Computed values

| Formula | Space group | Method | Result |
|---|---|---|---|
| HfTiMo₁₄ | Cmmm, no. 65 | DFT (r2SCAN) | mean Bader effective charge QB of Hf 1.11 e; mean Bader effective charge QB of Ti 1.20 e; mean Bader effective charge QB of Mo -0.17 e |
| BaCeAuSe₂S | Cmcm, no. 63 | r2SCAN+rVV10 | mean Bader effective charge QB of Ba 1.47 e; mean Bader effective charge QB of Ce 1.80 e; mean Bader effective charge QB of Au -0.16 e; mean Bader effective charge QB of Se -1.04 e; mean Bader effective charge QB of S -1.03 e |
| MnNi4Au | F-43m | DFT (r2SCAN) | mean Bader effective charge QB of Mn 0.93 e; mean Bader effective charge QB of Ni -0.09 e; mean Bader effective charge QB of Au -0.56 e |
| Ti₅VGa₂ | P4̄m2, no. 115 | DFT (r2SCAN) | mean Bader effective charge QB of Ti 0.68 e; mean Bader effective charge QB of V -0.04 e; mean Bader effective charge QB of Ga -1.68 e |